Relaxed structures from a DFT study of the reaction CH3(g) + H* → CH4(g) (abstraction by a radical) at a surface N atom on H-covered GaN(000-1)

They can include metastable forms and reference structures, such as a clean host or a free molecule. Learned potentials proposed many of the starting structures, and made any amorphous part.

A slab (CGa48H30N51, net moment 1 μB), relaxed in r2SCAN+rVV10 with the first 45 atoms held:
130
Lattice="11.0051 0 0 -5.5026 9.5307 0 0 0 27.5" pbc="T T F"
H 0.884 0.057 6
H 2.359 0.795 6
H 7.762 2.325 6
H 6.386 3.234 6
H 7.861 3.972 6
H 2.26 5.502 6
H 0.884 6.411 6
H 2.359 7.149 6
H -3.243 8.679 6
N 1.834 0 6.337
N 7.337 3.177 6.337
N 1.834 6.354 6.337
H 7.337 0 6.707
H -0.917 1.588 6.707
H 4.586 1.588 6.707
H 1.834 3.177 6.707
H -0.917 4.765 6.707
H 4.585 4.765 6.707
H -3.668 6.354 6.707
H -0.917 7.942 6.707
H 4.585 7.942 6.707
Ga 1.834 0 8.277
Ga 7.337 0 8.277
Ga -0.917 1.588 8.277
Ga 4.586 1.588 8.277
Ga 1.834 3.177 8.277
Ga 7.337 3.177 8.277
Ga -0.917 4.765 8.277
Ga 4.585 4.765 8.277
Ga -3.668 6.354 8.277
Ga 1.834 6.354 8.277
Ga -0.917 7.942 8.277
Ga 4.585 7.942 8.277
N 3.668 0 8.915
N 9.171 0 8.915
N 0.917 1.588 8.915
N 6.42 1.588 8.915
N -1.834 3.177 8.915
N 3.668 3.177 8.915
N 0.917 4.765 8.915
N 6.42 4.765 8.915
N -1.834 6.354 8.915
N 3.668 6.354 8.915
N -4.585 7.942 8.915
N 0.917 7.942 8.915
Ga 9.171 0 10.849
Ga 3.668 3.177 10.849
Ga -1.834 6.354 10.849
Ga 3.663 0 10.863
Ga 0.919 1.584 10.863
Ga 6.422 1.593 10.863
Ga 9.166 3.177 10.863
Ga 0.92 4.77 10.863
Ga 6.422 4.761 10.863
Ga 3.664 6.354 10.863
Ga -4.583 7.947 10.863
Ga 0.919 7.938 10.863
N 1.834 0 11.516
N 7.336 0 11.503
N -0.917 1.589 11.503
N 4.586 1.588 11.503
N 1.833 3.177 11.503
N 7.337 3.177 11.516
N -0.917 4.765 11.502
N 4.586 4.766 11.503
N -3.669 6.354 11.503
N 1.834 6.354 11.516
N -0.917 7.942 11.503
N 4.586 7.942 11.503
Ga 7.326 0 13.443
Ga -0.912 1.598 13.443
Ga 4.591 1.58 13.443
Ga 1.824 3.177 13.443
Ga -0.912 4.757 13.443
Ga 4.59 4.774 13.443
Ga 7.326 6.354 13.443
Ga 4.591 7.933 13.443
Ga -0.912 7.951 13.443
Ga 1.834 0 13.465
Ga 7.337 3.177 13.466
Ga 1.834 6.354 13.465
N 3.676 0 14.1
N 9.171 0 14.094
N 0.913 1.595 14.1
N 6.416 1.582 14.1
N -1.827 3.177 14.101
N 3.668 3.177 14.091
N 0.913 4.759 14.1
N 6.416 4.772 14.1
N -1.834 6.354 14.094
N 3.676 6.354 14.1
N 0.913 7.949 14.101
N 6.416 7.936 14.101
Ga 9.171 0 16.009
Ga 3.668 3.177 16.008
Ga -1.834 6.354 16.009
Ga 3.593 0 16.055
Ga 0.955 1.523 16.055
Ga 6.457 1.654 16.055
Ga 9.096 3.177 16.055
Ga 6.457 4.7 16.055
Ga 0.955 4.831 16.055
Ga 3.593 6.354 16.055
Ga 0.955 7.876 16.056
Ga -4.548 8.008 16.055
N 7.335 0 16.638
N -0.917 1.59 16.637
N 4.587 1.586 16.633
N 1.83 3.177 16.63
N -0.916 4.764 16.637
N 4.587 4.768 16.631
N 7.335 6.354 16.637
N -0.916 7.944 16.637
N 4.586 7.941 16.637
N 1.834 0 16.696
N 7.337 3.177 16.696
N 1.835 6.353 16.698
H 1.868 3.177 17.649
H 7.356 0 17.657
H 4.568 1.618 17.652
H 10.078 1.572 17.657
H 4.568 4.736 17.65
H -0.927 4.782 17.657
H -3.65 6.354 17.657
H -0.927 7.926 17.657
H 4.576 7.959 17.657
C 3.608 3.242 19.719
H 4.688 3.24 19.749
H 3.07 4.178 19.699
H 3.068 2.307 19.752
